Calculated properties

Nb2TiMoN4 (P-3m1); PBE; lattice constant a 2.913 Å; lattice constant c 11.37 Å